DFT results

TiTc2Sb (space group Fm-3m) by r²SCAN => bulk modulus 227 GPa
cubic Sn₂K₂O₃ by r²SCAN => bulk modulus 27 GPa
Bi₂BaS₄ (space group P6̄) by r2SCAN+rVV10 => bulk modulus 54 GPa
wurtzite-derived Mg₂SbN₃ (space group Cmc2₁) by r2SCAN+rVV10 => bulk modulus 127 GPa